DFT results

## orthorhombic H₂O₄Se (P2₁2₁2₁, orthorhombic), uniaxial [010] strain of +1%
DFT-LDA results
m_e*: 0.61 m_0

## monoclinic Al₄As₅Ga₂P (Cm, monoclinic)
PW91 results
m_e*: 0.15 m_0

## AuBiCl4 (Cmmm)
r²SCAN+D3(BJ) results
m_e*: 0.46 m_0

## rhombohedral BaC₂MgO₆ (R3̄c, rhombohedral)
DFT (PBE) results
m_e*: 1.08 m_0